Computed values

Crystal, Case, Functional, Remark, Result
(101) surface of α-cristobalite SiO2 with 4.9 Q³ silanols/nm², "band of the torsion of SeH bonded to Hf (one mode per cell) at the reacting site after the step O-HfCl3* + H2Se → O-HfCl2(SeH)* + HCl (earlier: HfCl4 binds at O-H and loses Cl as HCl), lateral cell size 1.6 nm²", PBEsol, "such values missed their lab check in r2SCAN+rVV10; the product may have lower forms; less sure, as it couples to atoms that were held", harmonic wavenumber 309 cm-1
"hydroxylated monoclinic HfO2(-111), with 2.3 terminal OH, 2.3 bridging OH and 2.3 H2O per nm²", "Zr atom (in C8H26N4Zr; bonded to 4 N, and to O of the surface) of reacted Zr(NMe2)4 (turned into C8H26N4Zr (with H2 from the slab, on O)), coverage 0.76 per nm²", r²SCAN+rVV10, other products may be lower, shortest bond length Zr-N 2.03 Å; longest bond length Zr-N 2.38 Å; bond length Zr-O (to the surface) 2.01 Å; height above the adsorbate-free surface's top heavy atom 1.8 Å